DFT results

CsNaHgF6 in P312, (11-20) surface, 8.9 Å film by DFT-PBEsol -> surface formation energy 0.20 J m⁻²
monoclinic Cr$_2$W$_6$V$_3$ (110) surface in C2/m, no. 12, 4.2 Å thick film by DFT-r2SCAN -> surface formation energy 3.39 J m⁻²